{"compound": "Zn₉In(CN₂)₁₀", "space_group": "#1", "method": "r2SCAN", "bulk modulus [GPa]": 63}
{"compound": "PbBi₂Ta₂O₉", "space_group": "#36", "method": "r2SCAN", "bulk modulus [GPa]": 79}
{"compound": "K₃TaS₄", "space_group": "#62", "method": "r²SCAN+rVV10", "bulk modulus [GPa]": 22}
{"compound": "SnTa₂O₆", "space_group": "#62", "method": "r2SCAN", "bulk modulus [GPa]": 64}